At the r2SCAN+rVV10 level, a near-interface Si dangling bond backed by three Si, HfO2 on Si(001) (0.7 Å into the Si from interface 2, the lower (001) face of Si against HfO2, total charge 0, reaction: Si• + H2O → Si-OH + H) (remark: one path at one site in one model; the released atom ends up bonded, not free; an end point may not be fully relaxed; the path dips below its end; not checked against measurements) shows a reaction energy (final less initial state) of -0.33 eV.
According to one-shot HSE06 on r2SCAN+rVV10 orbitals and geometries, an isolated slab of 3 cation layers cleaved from bulk brookite TiO2 parallel to (001) (Miller indices referred to a 9.2 × 5.4 × 5.1 Å cell, clean surface) (remark: not checked against measurements; it may have no barrier to the lower form; these methods wrongly put other TiO2 phases below rutile; only metastable) has an energy relative to the bulk rutile (P42/mnm) phase of 570.9 meV per cation.
At the RPBE//rev-vdW-DF2 level, the decomposition of adsorbed Ta(NH3)I to adsorbed Ta(NH3) and adsorbed I on the nitrogen-terminated (10-11) face of ε-TaN shows an activation barrier from the adsorbed reactant of 0.35 eV.
According to ωB97X-D3(BJ), gaseous As(CF3)3⁺ (doublet, cation of: tris(trifluoromethyl)arsine) has a zero-point energy of 1.184 eV.
According to r2SCAN+rVV10, polar orthorhombic (Pca21) ZrO2 ((111) film at -3% biaxial strain) has a mean Born effective charge of Zr of 5.38 e and a mean Born effective charge of O of -2.69 e.
According to HSE06 on r2SCAN geometries, an extra Cu atom in hydrogenated amorphous silicon nitride (SiN:H) with 20% H (mean over cells' lowest sites) (remark: not checked against measurements; the glass is a bond-switching model; the guest binds to a flaw of the glass in some cells) has a transition level above valence band (+2/+1) of 0.38 eV and a transition level above valence band (+1/-1) of 2.92 eV.
According to r2SCAN+rVV10, W adatom on a free-standing 1T-HfSe2 monolayer containing a single top-layer Se vacancy (adsorption geometry, approach from the underside) has a Bader charge of W of 0.15 e, a shortest W-Se distance of 2.42 Å and a shortest W-Hf distance of 2.81 Å.
According to r2SCAN-D4//PBE0-D3(BJ), the gas-phase reaction [Pb(NMe2)2]2 → 2 Pb(NMe2)2 (remark: not checked against measurements) has a dissociation enthalpy at 298 K of 137.1 kJ/mol.
According to HSE06 on r2SCAN geometries, an O atom (bonded to 3 In; 2.68 Å from the defect) at an O vacancy holding two H (charge 0; as two H on metals; the missing O was bonded to 4 In; nearest metals In at 2.1 Å, In at 2.2 Å, In at 2.3 Å, In at 2.3 Å and In at 3.4 Å) in amorphous oxide with a metal composition of In:Ga:Zn = 10:1:1 (remark: such values missed their lab check; a learned potential made the glass; the sign means little, as η is near 1) has a quadrupole coupling C_Q of ¹⁷O of -4.75 MHz.
According to DFT (r2SCAN), La replacing Al in α-aluminum oxide in R-3c, #167 has a unpaired electrons (charge +1) of 1 and a unpaired electrons (charge 0) of 0.0.
According to HISS, Sc replacing Ga paired with the Ga vacancy in gallium(III) nitride (total magnetic moment 2 μB for q = -1 and 1 μB for q = -2) has a mass-weighted displacement ΔQ between the charge states (-1/-2) of 1.77 amu^½ Å and a largest displacement of an atom between the charge states (-1/-2) of 0.11 Å.
At the HISS level, interstitial O in amorphous In-Ga-Zn-O with an In:Ga:Zn atomic ratio of 1:2:1 (at a site where it rests at charge 0 as a peroxide ion, with O bonded to Ga at 1.91 Å, Zn at 1.94 Å, and O bonded to Ga at 1.87 Å) (remark: a learned potential made the glass; not checked against measurements, and a related check on crystals missed; a single hole may be bound too weakly; one site in one model) shows an effective correlation energy U of -0.59 eV.
At the r2SCAN+rVV10 level, the etch step (*Si)2(*SiH)SiH + H(g) → (*Si)(*SiH)SiH2 + *Si (H• breaking the Si-Si back bond; doped with As; As in place of a subsurface Si, two bonds from the site) on (100) silicon with a 2×1 dimer reconstruction and every dimer atom singly H-terminated (simulation cell of 1.18 nm²) (remark: for very heavy doping, and the dopant's effect is uncertain by about 0.1 eV) shows a change in the cell's outward dipole (with the products adsorbed, from the surface before the step) of -0.22 e Å.
At the r2SCAN + T-matrix and Boltzmann transport level, Zr replacing Ga in gallium(III) phosphide (defect charge +1, conc. 1E20 cm-3, temp. 300 K, relaxation-time approx., w/o free-carrier scattering) (remark: this method missed its lab check on dopants that give free carriers; the defect's scattering is probably a little low) shows a phonon frequency (below which 50% of the heat is carried) of 1.5 THz and a phonon mean free path (below which 50% of the heat is carried) of 480 nm.
According to RPBE on rescaled r2SCAN geometries, one chlorine atom captured by a single vacancy in palladium in Fm-3m, #225 (Cl coordination: 12 Pd, incl. E_f(vacancy), Cl source: Cl2 gas) (remark: not checked against measurements; run without spin, though r2SCAN would give the crystal moments) has a solution energy (without zero-point energy) of 1.57 eV and a solution energy (with zero-point energy from r2SCAN) of 1.57 eV.
According to PBEsol at r2SCAN's lattice, Al replacing Si paired with a Si-on-N antisite defect in beta-silicon nitride (charge +4, Cs symmetry, local vibrational mode: the 2nd highest of 3, mostly of atoms other than the defect's Al, in a phonon gap) (remark: its lab check passed, but had no case like this) has a harmonic wavenumber of 782 cm-1.
According to r2SCAN+rVV10, an Mo atom adsorbed on free-standing graphene containing a divacancy with 4 O-for-C substitutions around its edge (remark: not checked against measurements; the atom falls into the opening, which then holds it; a hop in from further out wasn't calculated; leaving the opening costs more) has a barrier to pass through the sheet from where it lands of 0.00 eV.
At the r2SCAN+rVV10 level, Mo4 cluster on Rh(111) (lowest-energy structure found, unreacted with the surface) (remark: this method missed its lab check; rests on an intact structure that is metastable against reacting with the surface; the slab's magnetism may be an artefact) shows a binding energy per atom against isolated adatoms (positive if bound) of 0.38 eV, an energy to detach one atom as an isolated adatom of 0.52 eV, an energy per atom relative to the bulk metal of 1.08 eV, a binding energy per atom against free atoms (positive if bound) of 4.91 eV and an energy to split into adsorbed clusters of 2 and 2 atoms of 1.50 eV.
At the rev-vdW-DF2 level, adsorbed MoCl5 on clean TiN(100) (molecular adsorption, coverage 0.86 nm⁻²) shows a shortest bond from adsorbate Cl to surface Ti of 2.41 Å.
At the HSE06 on r2SCAN geometries level, an O atom (neighbours Ga at 1.85 Å (which has 4 O), Ga at 1.95 Å (5 O), In at 2.11 Å (4 O); 2.51 Å from the defect) at an O vacancy (charge +1; the missing O was bonded to 3 In and 1 Ga; nearest metals In at 2.1 Å, In at 2.2 Å, In at 2.3 Å, Ga at 2.3 Å and Ga at 3.3 Å) in InGaZnO4 in the amorphous state (remark: not checked against measurements; a learned potential made the glass; it may ionize in a larger cell; this form is never the stable one in HSE06) shows an isotropic ¹⁷O hyperfine coupling of -67.1 MHz, a principal ¹⁷O hyperfine value (smallest in size) of -60.6 MHz, a principal ¹⁷O hyperfine value (middle in size) of -60.7 MHz and a principal ¹⁷O hyperfine value (largest in size) of -79.9 MHz.
According to HSE06 (relaxed in HSE06) + transition-state theory with r2SCAN prefactors, interstitial H in amorphous In-Ga-Zn-O with an In:Ga:Zn atomic ratio of 1:1:2 (independent structural model 7 with 162 atoms) (remark: a learned potential made the glass; the activation energy is too high, to judge by measurements; corrected for the glass's own relaxation) has a log10 of the defect's diffusivity in cm²/s (charge +1, at 100 °C) of -18.4, a log10 of the defect's diffusivity in cm²/s (charge +1, at 200 °C) of -14.7, a log10 of the defect's diffusivity in cm²/s (charge +1, at 300 °C) of -12.3 and a log10 of the defect's diffusivity in cm²/s (charge +1, at 400 °C) of -10.6.
At the DFT-PBEsol level, diffusion of interstitial S in aluminum nitride (path: the lowest for long-range travel within one plane, charge -2) (remark: depends on the cell's size; not checked against measurements) shows a migration barrier of 1.13 eV.
According to r2SCAN+rVV10//rev-vdW-DF2, the N2H4 + Cl → NH2NH + HCl reaction with all species adsorbed on Ni(111) (remark: not checked against measurements) has a reaction energy (each species adsorbed separately) of 1.33 eV.
At the HSE06-D3(BJ)//r2SCAN+rVV10 level, the reaction O-H* + SiH2Me2 → O-SiHMe2* + H2 (first ligand exchange) on a-SiO2 (4.1 OH/nm²) (in-plane supercell area of 1.45 nm²) (remark: one patch of a glass that a learned potential made) shows a calculated gap of the thin slab with its surface states (before the step) of 7.32 eV, a highest occupied level of the slab (before the step, relative to vacuum) of -9.09 eV, a lowest unoccupied level of the slab (before the step, relative to vacuum) of -1.78 eV, a calculated gap of the thin slab with its surface states (at the transition state) of 5.21 eV, a calculated gap of the thin slab with its surface states (after the step, with any gaseous product gone) of 6.75 eV and a highest occupied level of the slab (after the step, with any gaseous product gone, relative to vacuum) of -8.29 eV.